At the PET-OMat-S (machine-learned potential) level, Ag₂CuIn₄ (#12) shows a formation energy per atom of -0.01 eV per atom.